Q: What does r²SCAN+rVV10//rev-vdW-DF2 give for CH2CNCH2 adsorbed on Si-terminated IrSi(011) (axes b < a < c) (remark: the same calculation in rev-vdW-DF2 missed its lab check)?
A: The reaction energy to form it from the gases CH4, NH3 and H2 is 3.93 eV.

Q: What does r²SCAN give for an O atom (bonded to 1 In, 1 Ga and 2 Zn; 3.35 Å from the defect) at an O vacancy (charge 0; the missing O was bonded to 1 In, 1 Ga and 2 Zn; nearest metals Zn at 1.7 Å, In at 1.7 Å, Ga at 2.0 Å, Zn at 2.4 Å and Zn at 3.5 Å) in amorphous In-Ga-Zn oxide (In:Ga:Zn = 2:1:3) (remark: not checked against measurements; a learned potential made the glass; it may ionize in a larger cell; includes a lasting rearrangement of the glass; with the core hole its sign may differ)?
A: The O 1s binding energy shift in the initial-state approximation, relative to the O mean in the pristine film is 0.43 eV and the initial-state O 1s core-level binding energy shift relative to the same atom in the defect-free structure is -0.23 eV.

Task: estimate the r²SCAN result for a junction of two B20-phase CoSi(001) electrodes separated by a layer of O with an areal density of 7.8 atoms nm⁻² (lower layer first, close-packed rows parallel) (remark: this method missed its lab check; an idealized interface; the parted faces rebuild; a lower structure may exist).
Answer: lowest work of separation over all cuts 2.08 J/m²

Q: What does HSE06 ΔSCF on r²SCAN+rVV10 geometries give for a surface F atom (bonded to Hf, and to Mo of the adsorbate; 0.6 Å below the adsorbate-free surface's top heavy atom) beside intact adsorbed MoO2Cl2 on fluorinated monoclinic HfO2(-111), with 18.3 F per nm² (coverage 0.76 per nm²) (remark: its lab check passed, but had no case like this; the surface is metastable, as it has a lower form; a bond of the surface opens)?
A: The F 1s XPS peak position on a binding-energy scale zeroed at the adsorbate-free surface's vacuum level and calibrated with one measured line is 691.82 eV.

Q: What does RPBE//PBE0-D3(BJ) give for the gas-phase reaction Al(CH2CHCH2)(CH3)2 → Al(CH3)2 + CH2CHCH2 (remark: not checked against measurements)?
A: The Δ_rH(298 K) is 234.7 kJ mol⁻¹.

Q: What does transition-state theory on rev-vdW-DF2//r²SCAN+rVV10 give for the reaction In(CH3)3(g) + H* → In(CH3)2* + CH4(g) (exchange with a surface group; the molecule's C atom bonds to the surface group's H atom, and the rest of the molecule stays on the surface) at a surface N atom on hydrogen-terminated GaN(000-1) surface (three out of four top-layer atoms carry H, 1.05 nm² simulation cell) (remark: not checked against measurements)?
A: The lg(r/s⁻¹) per free surface site, gas → TS, 1 Torr, 700 °C is 1.8, the lg(r/s⁻¹) per free surface site, gas → TS, 1 Torr, 900 °C is 1.6, the lg(r/s⁻¹) per free surface site, gas → TS, 1 Torr, 1100 °C is 1.5, the log10 k (s⁻¹) for barrier crossing from the adsorbed state, 700 °C is 8.1, the log10 k (s⁻¹) for barrier crossing from the adsorbed state, 900 °C is 9.1 and the log10 k (s⁻¹) for barrier crossing from the adsorbed state, 1100 °C is 9.8.

Q: What does unimolecular rate theory on r²SCAN-D4//PBE0-D3(BJ) give for gaseous TiCl4 (10 Pa diluted in 100 Pa N2) (remark: the same calculation in ωB97M-V missed its lab check on main-group rates)?
A: The log10 of the upper limit to the total single-step unimolecular decomposition rate in s⁻¹ at 100 °C is -39.2, the log10 of the upper limit to the total single-step unimolecular decomposition rate in s⁻¹ at 200 °C is -27.6, the log10 of the upper limit to the total single-step unimolecular decomposition rate in s⁻¹ at 300 °C is -20.2 and the log10 of the upper limit to the total single-step unimolecular decomposition rate in s⁻¹ at 400 °C is -15.1.

Q: What does HSE06 on r²SCAN geometries give for an O atom (bonded to 2 Ga and 1 Zn; 2.63 Å from the defect) at interstitial H (charge +1; as a hydroxyl; nearest metals Ga at 2.3 Å, Zn at 2.5 Å, Zn at 2.6 Å, Ga at 2.6 Å and Zn at 2.8 Å) in a-InGaZnO4 (cooling rate 270 K/ps) (remark: such values missed their lab check; a learned potential made the glass; includes a lasting rearrangement of the glass)?
A: The ¹⁷O QCC (C_Q) is 4.91 MHz.

Task: estimate the r²SCAN+rVV10//rev-vdW-DF2 result for α-hexaboron monoxide (remark: not checked against measurements).
Answer: enthalpy of formation (from α-boron and O₂ gas) -0.76 eV/atom

Task: estimate the harmonic transition-state theory on optB88-vdW//rev-vdW-DF2 result for the reaction Ru(EtCp)(dmpd)* → Ru(EtCp)* + dmpd* on Ru(0001) precovered with 5.0 H per nm² (1.59 nm² cell, dmpd: 2,4-dimethylpentadienyl) (remark: the same calculation in rev-vdW-DF2 missed its lab check on clean surfaces' barriers; the search may have missed a lower arrangement of the layer; any barrier to entering the layer is left out; DFT didn't follow the whole path; may be too fast, as any rise to the separated fragments isn't counted).
Answer: log10 of the probability of reaction per impinging gas molecule at 300 °C, provided the layer does not block it 0.0

Q: What does harmonic transition-state theory on rev-vdW-DF2 give for the CoSi2(111) surface reaction SiH3N(C(CH3)(NCH(CH3)2))(CH(CH3)2) → iPr-amd + SiH3 (Si termination, all species adsorbed) (iPr-amd: N,N'-diisopropylacetamidinate) (remark: this method missed its lab check on barriers)?
A: The log10(k_f/s⁻¹) at 200 °C is 4.7, the log10(k_f/s⁻¹) at 300 °C is 6.1, the log10(k_f/s⁻¹) at 400 °C is 7.1, the log10 of the reverse rate coefficient in s⁻¹ per surface site at 300 °C, for unit coverages of the reacting species is -3.4 and the log10 of the reactive sticking coefficient at 300 °C is -5.0.

Q: What does r²SCAN+rVV10 give for a freestanding (10-10)-oriented α-Ga2O3 (corundum structure, R-3c) film 7 cation layers thick (orientation given in the axes of a 5.0 × 5.0 × 13.4 Å cell, both faces clean) (remark: not checked against measurements)?
A: The ECN of cation layer 1 from each surface, averaged over the two sides is 3.8, the ECN of cation layer 2 from each surface, averaged over the two sides is 5.1, the ECN of cation layer 3 from each surface, averaged over the two sides is 5.5 and the ECN of cation layer 4 from each surface, averaged over the two sides is 5.3.

Q: What does r²SCAN+rVV10 give for polar orthorhombic (Pca21) ZrO2 with La on 12.5% of the cation sites and compensating vacancies on 3.12% of the O sites (stress-free, one quasi-random Zr28La4O62 cell) (remark: the polar phase is strongly distorted)?
A: The mean Bader net atomic charge on lanthanum is 2.15 e, the mean Bader net atomic charge on zirconium is 2.68 e and the mean Bader net atomic charge on oxygen is -1.35 e.

Task: estimate the ωB97X-D3(BJ) result for gaseous AlMe2(NEt2)⁺ (doublet, cation of: (diethylamido)dimethylaluminium).
Answer: energy of zero-point vibrations 5.705 eV

Q: What does ωB97M-V/C-PCM//B3LYP-D4 give for the aqueous cleavage of the Si-Cl bond of Si(SiH3)3-Cl (a cluster model of silicon after a halogen's etch) by H3PO4 (3 further explicit waters, etchant at 1 mol/L, associative path) (remark: this method missed its lab check)?
A: The G_rel of the reactant complex (RC) at 25 °C, with the infinitely separated reactants set to zero is 23.5 kJ mol⁻¹, the Gibbs free energy of the first transition state (Si-O bond formation) relative to the separated reactants at 25 °C is 24.5 kJ mol⁻¹, the relative Gibbs energy of the intermediate adduct (25 °C, separated reactants taken as zero) is 11.9 kJ mol⁻¹ and the G(product complex) − G(separated reactants) at 25 °C is 24.1 kJ mol⁻¹.

Q: What does PW6B95-D3(BJ)//ωB97X-D3(BJ) give for the vapor-phase conversion of MoO2Br2 and Al(CH3)3 into MoO2(CH3)Br and Al(CH3)2Br by exchange of ligands (remark: not checked against measurements; the saddle lies below the separated products)?
A: The enthalpy of the singlet transition state relative to the separated reactants at 298 K is -43.8 kJ mol⁻¹.